According to r2SCAN+rVV10 with PBEsol's Born charges and ε∞, rutile TiO2 ((100) film strained 25% of the way to the lattice of RuO2, space group Pnnm, the ideal rutile cell's axes, single domain at 0 K and fixed strain) (remark: this method missed its lab check; functionals disagree on whether it's polar; its symmetry isn't settled; undoped rutile TiO2 comes out much too soft) has an out-of-plane dielectric constant between fields of ±1 MV/cm of 258, an induced OOP polarization at a bias field of 1 MV/cm of 22.74 μC/cm2 and an energy-storage density W at 1 MV/cm normal to the film of 9.53 J/cm³.
At the r2SCAN+rVV10 on rescaled rev-vdW-DF2 geometries level, a substitutional Sn impurity at a lattice site 3.0 Å beneath the (10-10) surface of Ru (remark: the same calculation in rev-vdW-DF2 missed its lab check on pure metals) shows an energy change on replacing one ruthenium atom with tin (source: solid α-tin, sink: solid ruthenium) of 0.91 eV and an energy of the impurity at this site relative to the same kind of site 4.6 Å deep (negative means more stable here) of 0.16 eV.
At the PBEsol level, Mn at the Σ3 (112)[1-10] symmetric tilt grain boundary of bcc Mo (one solute atom per 0.73 nm²) (remark: only its sign in r2SCAN was checked against measurements) shows a free-surface minus interface segregation energy per solute atom (Rice-Wang, negative = embrittling), with the most stable site on either fracture surface of -0.24 eV.
At the ωB97M(2) with measured sublimation enthalpies and rev-vdW-DF2's formation energy of the solid level, the net deposition reaction TaF5 (g) + 39⁄4 SiH2Cl2 (g) -> TaSi2 (s) + 5⁄4 SiF4 (g) + 13⁄2 SiHCl3 (g) + 13⁄2 H2 (g) (remark: the same calculation in ωB97M-V missed its lab check) shows a ΔH_298K for the reaction of -3.46 eV.
According to transition-state theory on ωB97M-V//r2SCAN+rVV10, SiHCl3 adsorbed on methylated amorphous SiO2 as a model for SiOCH, with 2.8 Si–CH3 nm⁻² and 1.4 OH nm⁻² (1.45 nm² cell) (remark: not checked against measurements; one patch of a glass that a learned potential made; the slab may have a lower form) has an activation energy for molecular desorption from the Arrhenius equation at 250 °C of 0.43 eV, a log10 of the rate coefficient for molecular desorption in s⁻¹ at 150 °C of 10.8, a log10 of the rate coefficient for molecular desorption in s⁻¹ at 250 °C of 11.8, a log10 of the rate coefficient for molecular desorption in s⁻¹ at 350 °C of 12.4 and a log10 of the rate coefficient for molecular desorption in s⁻¹ at 450 °C of 12.9.
According to PBEsol + Boltzmann transport with a constant mean free path, Al3Zr5C (P6_3/mcm) (r2SCAN structure) (remark: the same calculation in r2SCAN missed its lab check; so anisotropic that a polycrystal's value can lie far from the mean) has an apparent charge-carrier density from the modulus of the mean Hall constant at 295 K of 3.29 ×10²² cm⁻³ and a Hall mobility μH at 295 K per nanometer of mean free path of 1.20 cm²/(V s).
According to B3LYP-D4/C-PCM with no outer waters, the aqueous species Pb(C5H7O2)(H2O)3⁺ (roughly square pyramidal, singlet, ligand bound by 2 carbonyl O; ligand, in any protonation state: acetylacetonate) has an O–H distance for the bond involving the most positive hydrogen atom of 0.971 Å, a zero-point energy (ZPE) of 475.6 kJ/mol and a CN(Pb) of 5.
According to r²SCAN, an O vacancy holding one H in amorphous InGaZnO4 (charge -1, with H bonded to Zn at 1.66 Å, In at 2.03 Å, and 2.49 Å from the nearest O) (remark: a learned potential made the glass; this method's wavenumbers just missed their lab check) has a highest harmonic vibrational frequency of H of 1487 cm⁻¹ and a net atomic charge of H from Bader analysis of -0.49 e.
According to rev-vdW-DF2, the Si-terminated PtSi(011) surface with one Si atom at 1.9 Å depth replaced by Ta (axes b < a < c) has a Ta height above the topmost atoms of the clean surface of -1.96 Å, a distance of Ta from the ideal lattice position of 0.24 Å, a nearest Ta–Pt separation of 2.54 Å, a nearest Ta–Si separation of 2.84 Å, a QTAIM charge of Ta of 1.53 e and a Δr_max (host atoms) of 0.40 Å.
According to r2SCAN+rVV10, perovskite BaTiO3 with 2 Nb substituting for Ti and 1 Ba vacancy per 8 formula units (lowest arrangement found, stress-free, space group Cm) (remark: not checked against measurements) has a mean distance between barium and its coordinating neighbours of 2.826 Å, a shortest bond distance involving barium of 2.726 Å, a CN_eff(Ba) of 11.9, a largest deviation of Ba from its ideal lattice site of 0.11 Å, a mean distance between niobium and its coordinating neighbours of 1.983 Å and a shortest bond distance involving niobium of 1.892 Å.
At the vdW-DF2 level, adsorbed pyridine on the bare Cu(111) surface (coverage 1.14 per nm², intact) (remark: the same calculation in r2SCAN+rVV10 missed its lab check) shows an adsorbate binding energy Eb (more negative = stronger binding) of -0.59 eV.
At the DD-r2SCAN level, chromium at the hafnium position in monoclinic hafnia (net spin 3 μB at charge -1 and 4 μB at charge -2) (remark: one vibration describes it poorly; the host also self-traps holes; such barriers missed their lab check, and real ones can be far lower) shows a Marcus barrier for valence-band hole capture by the -2 charge state of 1.48 eV.
According to r2SCAN+rVV10, Pca2₁ Hf0.5Zr0.5O2 with 6.25% Gd on cation sites, compensated by vacancies on 1.56% of O sites (clamped to the polar phase's (001) plane at -3% biaxial strain, in its own lowest orientation, one quasi-random Hf15Zr15Gd2O63 cell) has a CN_eff(Gd) of 6.3, an average bond length lav of Gd of 2.285 Å, a CN_eff(Hf) of 6.7, an average bond length lav of Hf of 2.123 Å, a CN_eff(Zr) of 6.6 and an average bond length lav of Zr of 2.133 Å.
At the harmonic transition-state theory on RPBE//rev-vdW-DF2 level, the elementary step CHCHC* → CCHC* + H* on O-covered Rh(111) with 7.9 preadsorbed O atoms per nm² (1.01 nm² cell) (remark: the layer rearranges into a higher form than its reference, and a lower one may exist; the search may have missed a lower arrangement of the layer) shows a log10 k_fwd (s⁻¹) at 200 °C of 3.1, a log10 k_fwd (s⁻¹) at 300 °C of 4.9, a log10 k_fwd (s⁻¹) at 400 °C of 6.1 and a lg(k_rev/s⁻¹) at 300 °C, site-normalised, unit coverages of 10.5.
According to ωB97X-D3(BJ), gaseous GeMe2(CF3) (name: dimethyl(trifluoromethyl)germanium) has a length of the shortest bond between central Ge and ligand C of 1.953 Å, a maximum Ge–C distance (central atom to ligand) of 2.021 Å, a smallest ∠(C–Ge–C) of 105 ° and a largest C–Ge–C bond angle of 113 °.
According to PBEsol ΔSCF on HSE06 geometries, an O atom (bonded to 2 Ge at 1.75 Å with an angle of 120°; 5.1 Å into the amorphous GeO2 from the interface) in a stack of GeO2/Ge(110) (remark: atoms' shifts narrowly missed their lab check; one small model of the interface) has an O 1s chemical shift from the average binding energy in the bulk-like region of the amorphous GeO2 of -0.12 eV, an initial-state contribution to the O 1s core-level shift relative to the mean line inside the amorphous GeO2 of -0.08 eV and a final-state contribution to the O 1s core-level shift relative to the mean line inside the amorphous GeO2 of -0.04 eV.